[r2SCAN on HSE06 geometries] α-alumina in R-3c, (Zn_{Al}–Hf_{Al}) defect complex, charge +1, spin 1/2, about C1 symmetry, nucleus: Hf with 6 O at 1.99 to 2.09 Å, part of the defect, 3.98 Å from the atom with the most spin (remark: HSE06, which gave the structure, may spread the hole too far): Voronoi spin population of the atom = -0.002 electrons
[ωB97X-D3(BJ)] product-complex minimum on the gas-phase potential energy surface for the protolysis AlH2F + H2 → AlH3 + HF, singlet spin state: entropy relative to the separated reactants at 298 K and 1 bar = -93.1 J/(mol K), Hirshfeld fragment charge (first reactant) = -0.07 e
[optB88-vdW//rev-vdW-DF2] TaCl(ads) → Ta(ads) + Cl(ads) on TaSi2(10-12) (Si termination) with 5.2 Cl nm⁻² preadsorbed, A = 1.53 nm² (remark: the same calculation in rev-vdW-DF2 missed its lab check on clean surfaces' barriers; the layer rearranges into a higher form than its reference, and a lower one may exist; the barrier may be too high, as the path starts above the reactants' lowest state; the saddle has no imaginary mode on a rigid slab; the surface itself rearranges; the barrier may be too low, as DFT didn't follow the whole path): activation barrier relative to the adsorbed reactant = 3.47 eV
[r2SCAN with a full core hole] amorphous In-Ga-Zn oxide (In:Ga:Zn = 1:4:1), O atom (neighbours Ga at 1.84 Å (which has 4 O), In at 2.05 Å (5 O), Zn at 2.06 Å (5 O)), defect-free, quenched sample 6, rearranged to a lower form, 1 eV broadening, energy scale calibrated to ZnO's measured peak (remark: not checked against measurements; a learned potential made the glass): O K-edge absorption cross section at the 1st of 3 peaks = 1.01 Mb, oxygen K-edge photoabsorption cross section at peak 2 of 3 = 0.61 Mb, O K-edge absorption cross section at the 3rd of 3 peaks = 0.52 Mb
[rev-vdW-DF2] CH3CH2O* on Rh(111) with C5H5 preadsorbed at 1.9 nm⁻², A = 1.57 nm²: net charge of the adsorbed species by Bader analysis = -0.45 e, ΔWF on adsorption = -0.21 eV, highest harmonic vibrational frequency of the adsorbate = 3004 1/cm
[PBEsol on rescaled r2SCAN geometries] cubic zirconium nitride in Fm-3m, argon trapped by the nitrogen vacancy (remark: not checked against measurements; the small cell strains the interstitial, raising its energy): log10 of the vacancy concentration per host atom required to trap 50% of the Ar at 100 °C = -63.3, log10 of the vacancy concentration per host atom required to trap 50% of the Ar at 400 °C = -35.0, log10 of the vacancy concentration per host atom required to trap 50% of the Ar at 800 °C = -21.8
[rev-vdW-DF2] clean NiAl(110) surface, ordered monolayer of the carboxylic acid C12H24O3 (R-COOH → RCOO* + ½ H2, R = 11-hydroxyundecyl), Γ = 3.46 molecules nm⁻², 2/cell (remark: this kind of calculation missed its lab check): monolayer thickness d between the uppermost atoms of the uncoated substrate and of the molecules, neglecting H = 12.1 Å
[r2SCAN on HSE06 geometries] orthorhombic hafnium oxide in Pca21, (Ti_{Hf}–F_{O}) defect complex, charge +2, spin 1/2, on the O site with 3 Hf at a mean 2.10 Å, about C1 symmetry, nucleus: Hf with 7 O at 2.02 to 2.33 Å, 2.33 Å from the atom with the most spin (remark: hardly checked against measurements for such a metal; the electron may be partly the host's own; the isotropic part lacks core polarization): isotropic hyperfine coupling constant of ¹⁷⁷Hf = -7.49 MHz, axial part (A∥ − A_iso)/2 of the ¹⁷⁷Hf hyperfine tensor = 0.36 MHz
[r2SCAN] siloxane-reconstructed bare α-quartz SiO2(0001) after addition of HCl at 7.0 nm⁻², recoil ejection of H from the surface, kick along the outward normal to the H atom and not to its ligands, which has 1 H-Cl bond to the surface or its ligands and lies 0.05 Å below the highest atom, 1.44 nm² cell at 0 K (remark: not checked against measurements): rigid dissociation energy for loss of neutral H (no atoms relaxed) = 4.56 eV
[RPBE] O vacancy near the interface of a SiO2 layer on the polar faces of Al0.25Ga0.75N, 5.9 Å into the amorphous SiO2 from interface 1, the metal face, (0001), of Al0.25Ga0.75N against SiO2, total charge 0, reaction: among the atoms of Si-Si + a free H atom, a step that forms Si-H (remark: one path at one site in one model; a more direct path may be much lower; a doubtful saddle; no saddle lies above both ends; not checked against measurements): activation energy of the reverse reaction = 2.99 eV
[DD-PBE0 on HSE06 geometries] 4H-silicon carbide, Mo_{i}, 4H polytype, charge +1, spin 1/2, about C3v symmetry, nucleus: Mo with 6 Si at 2.19 to 2.57 Å and 6 C at 2.19 to 2.31 Å, part of the defect and with the most spin (remark: transition-metal guests' couplings missed their lab check; the orbital term is left out, and may be large): ⁹⁵Mo Fermi contact coupling = 54.2 MHz, molybdenum-95 axial hyperfine coupling b (A∥ = a + 2b) = -18.8 MHz
[RPBE ΔSCF on r2SCAN+rVV10 geometries] TaN(100) (cubic, clean, distorted), F atom (bonded to Ta of the surface) of reacted CH3F (split into CH3 (on Ta) and F (on Ta)), adsorbate coverage of 0.65 per nm² (remark: its lab check passed, but had no case like this; the thin slab distorts; the surface is metastable, as it has a lower form; the slab is probably too thin, so it may be 0.4 eV off; other products may be lower): F 1s core-level binding energy relative to EF (calibrated against one experimental peak) = 684.27 eV
[r2SCAN] sphalerite zinc selenide, C_{Zn} (remark: this charge state isn't settled): QTAIM charge of the C atom with the defect in the -2 charge state = -0.88 e
[r2SCAN+rVV10] amorphous InGaZnO4 with 6.9 OH/nm², gain peak (mostly the O-H stretch of hydrogen-bonded OH bonded to two Zn) in the infrared difference spectrum (after less before, reacting groups only, field normal to the surface, 20 cm-1 line width) of the step O-H* + O-ZnEt* → (O)2Zn* + C2H6 (earlier: ZnEt2 binds at O-H and loses Et as C2H6), simulation cell of 1.2 nm² (remark: not checked against measurements; one small patch, and a learned potential made the glass; the product may have lower forms): increase in IIR per cell, reported as one line of the same peak amplitude = 19 km/mol
[HISS] beta-silicon nitride, (O_{i}–Hf_{Si}) defect complex, overall spin moment 0 μB when the defect charge is 0, 1 μB when it is -1 (remark: a lower electronic state was found; one charge is never the lowest (negative U); the carrier changes its orbital on the way; one vibration describes it poorly; from an extrapolated curve; such barriers missed their lab check, and real ones can be far lower): classical activation energy for electron capture at charge 0, from the CC diagram = 0.13 eV
[r2SCAN with semicore states] a-In-Zn-O (cation ratio In:Zn = 2:1), O atom (bonded to 1 In and 3 Zn at 1.89 to 2.14 Å), quenched, defect-free, sample ID 6 (remark: such values missed their lab check; a learned potential made the glass): NQCC C_Q for ¹⁷O = 2.09 MHz